- GeBiTe3 [P-31m], Pb substituting for Bi, 1 in 6: vdW-DF-cx (remark: doubtful) substitutional energy 0.02 eV
- KNa2P(110) [Fm-3m, cubic], 10.1 Å film: HSE06 surface energy γ 0.34 J/m²
- ordered In0.5Al0.5As0.5Sb0.5 [P3m1, trigonal], Sn at the In position (next to 1 As and 3 Sb), 1 in 8: r2SCAN (remark: doubtful) substitutional energy 1.01 eV
- ordered ZnSe0.4Te0.6(100) [Imm2, orthorhombic], 6.3 Å film: HSE12+SOC theoretical band-gap energy 2.80 eV
- Sc3Se2S [Immm, orthorhombic]: MS-B86bl density of states within about 0.2 eV of the Fermi energy 0.507 states/eV per atom
- CdZn2SeTe2 [C222], neutral Se vacancy, 24-atom cell, from the pure elements: HSE06 (remark: doubtful: it includes the strain energy of another functional's geometry) formation energy E_f 3.68 eV
- Sc4RuPd3 [P4/mmm, tetragonal]: SevenNet-0 (machine-learned potential) incompressibility 124 GPa
- CdSe [Fm-3m, cubic], Ru at the Cd position, 3.7% Ru: mTASK (remark: doubtful) net magnetic moment of the simulation cell (spin only) 0.294 μB, highest spin magnetic moment among all atomic sites 0.265 μB